Calculated properties

Within DFT (r2SCAN), Sn substituting for Ge in pyrite-type GeN2 in Pa-3 (1 in 8) is found to have a cell length a of 4.738 Å, a ⟨dNN⟩ (dopant site, 6-fold coordination) of 2.128 Å and an atomic volume change ΔΩ/Ω0 of 3.557 %.

Within DFT (r2SCAN), Nb at the In position (site 2 of 2) in monoclinic InVO4 in C2/m (1/4 substitution) is found to have a cell length a of 10.27 Å, a unit cell dimension b of 9.460 Å, a unit-cell edge length c of 7.051 Å, a ⟨dNN⟩ (dopant site, 6-fold coordination) of 2.040 Å and an atomic volume change ΔΩ/Ω0 of -0.892 %.

S at the Te position (12-fold site) in rhombohedral Pd20Te7 in R-3 (1/14 substitution) was studied in DFT-PBEsol, where its cell length a equals 11.78 Å, its unit-cell edge length c equals 11.15 Å, its ⟨dNN⟩ (dopant site, 12-fold coordination) equals 2.827 Å and its atomic volume change ΔΩ/Ω0 equals -0.704 %.

Hf at the Ta position in 2Ha-TaSe2 (1/8 substitution) was studied in r2SCAN+D3(BJ), where its cell length a equals 3.473 Å, its unit-cell edge length c equals 12.99 Å, its ⟨dNN⟩ (dopant site, 6-fold coordination) equals 2.647 Å and its atomic volume change ΔΩ/Ω0 equals 1.714 %.

cubic Co in Fm-3m was studied in DFT-PBEsol, where its cell length a equals 3.467 Å. In the lab, it shows a = 3.54 Å (fcc, 300 K).

orthorhombic La2CoPt3Ge4 in C222 was studied in DFT-PBEsol, where its cell length a equals 6.063 Å, its unit cell dimension b equals 6.082 Å and its unit-cell edge length c equals 10.05 Å.

Sn at the Al position in tetragonal Cu2AlBS4 in I-4 (1/4 substitution) was studied in DFT (r2SCAN), where its cell length a equals 5.148 Å, its unit-cell edge length c equals 10.04 Å, its ⟨dNN⟩ (dopant site, 4-fold coordination) equals 2.547 Å and its atomic volume change ΔΩ/Ω0 equals 2.967 %.

Within DFT (r2SCAN), Mg at the Zn position in monoclinic LaZnC in C2/m (1/8 substitution) is found to have a cell length a of 7.809 Å, a unit cell dimension b of 4.009 Å, a unit-cell edge length c of 8.231 Å, a ⟨dNN⟩ (dopant site, 3-fold coordination) of 2.619 Å and an atomic volume change ΔΩ/Ω0 of 2.148 %.